formula; case; theory; result
C2H2 on bare CoSi2(111) terminated by a Si-Co-Si trilayer; undissociated, 0.91 molecules/nm²; r²SCAN+rVV10; "minimum C-Co distance between adsorbate C and surface Co 2.08 Å; minimum C-Si distance between adsorbate C and surface Si 1.87 Å; largest change in C-C bond length on adsorption 0.201 Å; largest C-H bond length change, adsorbed minus free molecule 0.031 Å"
CH3N(C)CH2CNCH on Co(0001); -; rev-vdW-DF2; "nearest surface Co distance from adsorbate C 1.83 Å; nearest surface Co distance from adsorbate N 2.20 Å; d_max(C-N) within the adsorbate 1.46 Å; r(C–C) within the adsorbate 1.52 Å; carbon–hydrogen bond length in the adsorbate 1.14 Å"
CCNC adsorbed on Al/Co-terminated CoAl(110); -; rev-vdW-DF2; "nearest surface Co distance from adsorbate C 1.77 Å; nearest surface Al distance from adsorbate C 2.24 Å; r(C–C) within the adsorbate 1.29 Å; d_max(C-N) within the adsorbate 1.34 Å"
CCCC adsorbate on the Co/Si-terminated CoSi(100) facet; -; rev-vdW-DF2; "nearest surface Co distance from adsorbate C 1.89 Å; nearest surface Si distance from adsorbate C 1.84 Å; r_max(C–C), adsorbate-internal bonds 1.33 Å"